## InGaZnO4 in a low-density amorphous state at 5.24 g/cm³, O atom (bonded to 1 Ga and 2 Zn; 3.77 Å from the defect) at interstitial H (charge -1; as a hydroxyl; nearest metals Ga at 2.4 Å, Zn at 2.5 Å, Zn at 2.5 Å, In at 2.6 Å and In at 3.1 Å)
LAK on r2SCAN geometries results
remark: such values missed their lab check; a learned potential made the glass; metals trap two of the electrons, and in HSE06 such forms are almost never as stable as charge +1; includes a lasting rearrangement of the glass
quadrupole coupling C_Q of ¹⁷O: 4.02 MHz